Simulation summary

Within ωB97M-V//r²SCAN+rVV10, the etch step (*O)SiF3 + F2(g) → *OF + SiF4(g) (F2 breaking the last Si-O back bond; once the site has reacted with 2 HF) on SiO2(101) (α-cristobalite) with 4.9 F nm⁻² (1.63 nm² cell) (remark: not checked against measurements) is found to have a reactant adsorption energy before reaction (negative means binding) of -0.12 eV and a ΔE (separated reactants → separated products) of -0.99 eV.